Computed values

r2SCAN+rVV10 run on wurtzite ZnO(0001) film sandwiched between C-terminated TaC(111) electrodes under short-circuit conditions, 8 cation planes thick, rock-salt TaC strained to fit the film, abrupt single-domain model, at the interface that the polarization points toward (remark: not checked against measurements) finished: areal density of Zn(film)–C(electrode) contacts = 11.1 per nm², min. contact length (film Zn to electrode C) = 2.03 Å, average contact length d_avg from zinc in the film to carbon in the electrode = 2.03 Å, areal density of Zn(film)–Ta(electrode) contacts = 22.2 per nm², min. contact length (film Zn to electrode Ta) = 3.48 Å, average contact length d_avg from zinc in the film to tantalum in the electrode = 3.49 Å